Calculated properties

Calculations on an O atom (bonded to 1 In and 2 Zn at 1.90 to 2.05 Å) in low-density amorphous InGaZnO$_{4}$ (5.24 g/cm³) (undefected host, quenched structure no. 7) with LAK on r²SCAN geometries (remark: such values missed their lab check; a learned potential made the glass) yield a ¹⁷O quadrupolar coupling constant C_Q of 4.87 MHz.